Crystal & Space group & Case & expt. & Method & Remark & Result \\
\hline
hexagonal Ba3LaRuIrO9 & P6_3mc, #186 & at a temperature of 300 K & - & DFT (r2SCAN) & - & lattice thermal conductivity κL in the a direction 1.1 W/m-K; b-direction phonon thermal conductivity kph 1.1 W/m-K; κL along c 0.82 W/m-K \\
LTT La2NiO4 & - & at a temperature of 300 K & - & r2SCAN+U & - & lattice thermal conductivity κL in the a direction 2.8 W/m-K; b-direction phonon thermal conductivity kph 2.8 W/m-K; κL along c 2.9 W/m-K \\
monoclinic SrBiF7 & P2_1/m, #11 & at a temperature of 300 K & - & DFT (r2SCAN) & - & lattice thermal conductivity 0.82 W/m-K; monoisotopic lattice thermal conductivity 0.82 W/m-K; lattice thermal conductivity at a grain size of 100 nm 0.79 W/m-K; lattice contribution to the thermal diffusivity 0.32 mm²/s; CV per unit volume 2.58 MJ/(m³ K); anharmonic linewidth/frequency (heat-capacity-weighted, %) 6.5 \\
orthorhombic Zn2PdO4 & Imma, #74 & at a temperature of 600 K & - & DFT (r2SCAN) & - & lattice thermal conductivity κL in the a direction 6.0 W/m-K; b-direction phonon thermal conductivity kph 9.6 W/m-K; κL along c 6.5 W/m-K \\
tetragonal MgCrSe2 & P4/mmm, #123 & at a temperature of 600 K & - & DFT (r2SCAN) & metallic, and in good metals electrons carry most of the heat; the lattice part leaves out scattering by electrons, so may be too high & lattice thermal conductivity 3.2 W/m-K; monoisotopic lattice thermal conductivity 3.3 W/m-K; lattice thermal conductivity at a grain size of 100 nm 2.3 W/m-K; lattice contribution to the thermal diffusivity 1.6 mm²/s; CV per unit volume 2.08 MJ/(m³ K); anharmonic linewidth/frequency (heat-capacity-weighted, %) 6.5 \\
cubic Zn3BeSe4 & P-43m, #215 & at a temperature of 300 K & - & DFT (r2SCAN) & - & lattice thermal conductivity 16 W/m-K; monoisotopic lattice thermal conductivity 17 W/m-K; lattice thermal conductivity at a grain size of 100 nm 7.3 W/m-K; lattice contribution to the thermal diffusivity 8.9 mm²/s; CV per unit volume 1.79 MJ/(m³ K); anharmonic linewidth/frequency (heat-capacity-weighted, %) 0.67 \\
trigonal W3MoSe6S2 & P3m1, #156 & at a temperature of 300 K & - & r2SCAN+rVV10 & - & lattice thermal conductivity 49 W/m-K; monoisotopic lattice thermal conductivity 55 W/m-K; lattice thermal conductivity at a grain size of 100 nm 18 W/m-K; lattice contribution to the thermal diffusivity 26 mm²/s; CV per unit volume 1.87 MJ/(m³ K); anharmonic linewidth/frequency (heat-capacity-weighted, %) 0.21 \\
Mg3MnO2(BO3)2 & C2/m & at 600 K & - & r2SCAN+U & - & lattice thermal conductivity κL in the a direction 5.9 W/m-K; b-direction phonon thermal conductivity kph 14 W/m-K; κL along c 10 W/m-K \\
cubic TiFeRuGe & F-43m, #216 & at a temperature of 600 K & - & DFT (r2SCAN) & - & lattice thermal conductivity 12 W/m-K; monoisotopic lattice thermal conductivity 12 W/m-K; lattice thermal conductivity at a grain size of 100 nm 9.1 W/m-K; lattice contribution to the thermal diffusivity 3.7 mm²/s; CV per unit volume 3.13 MJ/(m³ K); anharmonic linewidth/frequency (heat-capacity-weighted, %) 0.58 \\
monoclinic LaBi3S6 & P2_1/m, #11 & at a temperature of 300 K & - & r2SCAN+rVV10 & - & lattice thermal conductivity 1.5 W/m-K; monoisotopic lattice thermal conductivity 1.5 W/m-K; lattice thermal conductivity at a grain size of 100 nm 1.2 W/m-K; lattice contribution to the thermal diffusivity 0.99 mm²/s; CV per unit volume 1.51 MJ/(m³ K); anharmonic linewidth/frequency (heat-capacity-weighted, %) 3.5 \\
trigonal SrZnNiF6 & P-31c, #163 & at a temperature of 300 K & - & r2SCAN+U & - & lattice thermal conductivity κL in the a direction 3.8 W/m-K; b-direction phonon thermal conductivity kph 3.8 W/m-K; κL along c 3.0 W/m-K \\
rhombohedral SrHfO3 (strontium hafnate) & R-3, #148 & at a temperature of 600 K & - & DFT (r2SCAN) & - & lattice thermal conductivity 3.8 W/m-K; monoisotopic lattice thermal conductivity 3.8 W/m-K; lattice thermal conductivity at a grain size of 100 nm 2.7 W/m-K; lattice contribution to the thermal diffusivity 1.5 mm²/s; CV per unit volume 2.64 MJ/(m³ K); anharmonic linewidth/frequency (heat-capacity-weighted, %) 4.5 \\
AlMoO4 & Cmmm & at 300 K & - & r2SCAN+U & - & lattice thermal conductivity 22 W/m-K; monoisotopic lattice thermal conductivity 22 W/m-K; lattice thermal conductivity at a grain size of 100 nm 14 W/m-K; lattice contribution to the thermal diffusivity 7.5 mm²/s; CV per unit volume 2.91 MJ/(m³ K); anharmonic linewidth/frequency (heat-capacity-weighted, %) 1.6 \\
monoclinic MgCo2V2O8 & C2/m, #12 & at a temperature of 300 K & - & r2SCAN+U & - & lattice thermal conductivity 7.2 W/m-K; monoisotopic lattice thermal conductivity 7.2 W/m-K; lattice thermal conductivity at a grain size of 100 nm 4.9 W/m-K; lattice contribution to the thermal diffusivity 2.6 mm²/s; CV per unit volume 2.78 MJ/(m³ K); anharmonic linewidth/frequency (heat-capacity-weighted, %) 1.9 \\
monoclinic BaP3 & P2_1/c, #14 & at a temperature of 300 K & - & r2SCAN+rVV10 & - & lattice thermal conductivity κL in the a direction 1.9 W/m-K; b-direction phonon thermal conductivity kph 1.5 W/m-K; κL along c 2.0 W/m-K \\
SrTiSi2O7 & Cmcm & at 300 K & - & DFT (r2SCAN) & - & lattice thermal conductivity κL in the a direction 5.4 W/m-K; b-direction phonon thermal conductivity kph 2.2 W/m-K; κL along c 5.2 W/m-K \\
monoclinic Ti3SnO8 & P2, #3 & at a temperature of 600 K & - & DFT (r2SCAN) & - & lattice thermal conductivity κL in the a direction 4.3 W/m-K; b-direction phonon thermal conductivity kph 3.0 W/m-K; κL along c 5.0 W/m-K \\
cubic Hf3Zn3N & Fd-3m, #227 & at a temperature of 600 K & - & DFT (r2SCAN) & metallic, and in good metals electrons carry most of the heat; the lattice part leaves out scattering by electrons, so may be too high & lattice thermal conductivity 2.3 W/m-K; monoisotopic lattice thermal conductivity 2.4 W/m-K; lattice thermal conductivity at a grain size of 100 nm 1.9 W/m-K; lattice contribution to the thermal diffusivity 0.88 mm²/s; CV per unit volume 2.66 MJ/(m³ K); anharmonic linewidth/frequency (heat-capacity-weighted, %) 1.8 \\
tetragonal ZnGeAs2 (zinc germanium arsenide) & P-4m2, #115 & at a temperature of 300 K & ZnGeAs2 (I-42d): thermal conductivity 0.11 W/(cm K) (300 K) & DFT (r2SCAN) & - & lattice thermal conductivity 26 W/m-K; monoisotopic lattice thermal conductivity 27 W/m-K; lattice thermal conductivity at a grain size of 100 nm 11 W/m-K; lattice contribution to the thermal diffusivity 15 mm²/s; CV per unit volume 1.72 MJ/(m³ K); anharmonic linewidth/frequency (heat-capacity-weighted, %) 0.73 \\
rhombohedral KErS2 & R-3m, #166 & at a temperature of 600 K & - & r2SCAN+rVV10 & - & lattice thermal conductivity 2.5 W/m-K; monoisotopic lattice thermal conductivity 2.6 W/m-K; lattice thermal conductivity at a grain size of 100 nm 2.0 W/m-K; lattice contribution to the thermal diffusivity 1.6 mm²/s; CV per unit volume 1.64 MJ/(m³ K); anharmonic linewidth/frequency (heat-capacity-weighted, %) 3.3 \\
CaBO2(OH) & P21/c & at 600 K & - & DFT (r2SCAN) & - & lattice thermal conductivity κL in the a direction 2.8 W/m-K; b-direction phonon thermal conductivity kph 2.7 W/m-K; κL along c 2.4 W/m-K \\
tetragonal Li2SrSnS4 & I-42m, #121 & at a temperature of 600 K & - & DFT (r2SCAN) & - & lattice thermal conductivity κL in the a direction 1.4 W/m-K; b-direction phonon thermal conductivity kph 1.4 W/m-K; κL along c 0.98 W/m-K \\
monoclinic InAl2P3 & Cc, #9 & at a temperature of 600 K & - & DFT (r2SCAN) & - & lattice thermal conductivity 11 W/m-K; monoisotopic lattice thermal conductivity 11 W/m-K; lattice thermal conductivity at a grain size of 100 nm 4.4 W/m-K; lattice contribution to the thermal diffusivity 5.9 mm²/s; CV per unit volume 1.80 MJ/(m³ K); anharmonic linewidth/frequency (heat-capacity-weighted, %) 1.1 \\
Pb2Sb2O7 & Ima2 & at 600 K & - & DFT (r2SCAN) & - & lattice thermal conductivity κL in the a direction 1.4 W/m-K; b-direction phonon thermal conductivity kph 1.1 W/m-K; κL along c 1.1 W/m-K \\
monoclinic CoP2O6 (cobalt metaphosphate) & C2/c, #15 & at a temperature of 300 K & - & r2SCAN+U & - & lattice thermal conductivity 5.2 W/m-K; monoisotopic lattice thermal conductivity 5.2 W/m-K; lattice thermal conductivity at a grain size of 100 nm 4.2 W/m-K; lattice contribution to the thermal diffusivity 2.3 mm²/s; CV per unit volume 2.30 MJ/(m³ K); anharmonic linewidth/frequency (heat-capacity-weighted, %) 1.9 \\
monoclinic TlFeSe2 & C2/m, #12 & at a temperature of 300 K & - & r2SCAN+rVV10 & - & lattice thermal conductivity 0.67 W/m-K; monoisotopic lattice thermal conductivity 0.68 W/m-K; lattice thermal conductivity at a grain size of 100 nm 0.62 W/m-K; lattice contribution to the thermal diffusivity 0.44 mm²/s; CV per unit volume 1.53 MJ/(m³ K); anharmonic linewidth/frequency (heat-capacity-weighted, %) 7.3 \\
CsCoScSe3 & Cmcm & at 300 K & - & r2SCAN+rVV10 & - & lattice thermal conductivity κL in the a direction 3.4 W/m-K; b-direction phonon thermal conductivity kph 0.93 W/m-K; κL along c 2.1 W/m-K \\
RbYTe2 & P63/mmc & at 300 K & - & r2SCAN+rVV10 & - & lattice thermal conductivity κL in the a direction 3.1 W/m-K; b-direction phonon thermal conductivity kph 3.1 W/m-K; κL along c 2.0 W/m-K \\
orthorhombic RbDy(SO4)2 (rubidium dysprosium sulfate) & Pnna, #52 & at a temperature of 600 K & - & DFT (r2SCAN) & - & lattice thermal conductivity κL in the a direction 1.2 W/m-K; b-direction phonon thermal conductivity kph 0.48 W/m-K; κL along c 1.5 W/m-K \\
orthorhombic SrI2 (strontium iodide) & Pnma, #62 & at a temperature of 300 K & - & r2SCAN+rVV10 & - & lattice thermal conductivity κL in the a direction 0.86 W/m-K; b-direction phonon thermal conductivity kph 1.0 W/m-K; κL along c 1.1 W/m-K \\
Mg3Te2Se & Cc & at 300 K & - & r2SCAN+rVV10 & - & lattice thermal conductivity κL in the a direction 9.1 W/m-K; b-direction phonon thermal conductivity kph 7.9 W/m-K; κL along c 9.0 W/m-K \\
monoclinic PdGeSe3 & C2/m, #12 & at a temperature of 600 K & - & r2SCAN+rVV10 & - & lattice thermal conductivity κL in the a direction 0.54 W/m-K; b-direction phonon thermal conductivity kph 8.7 W/m-K; κL along c 0.54 W/m-K \\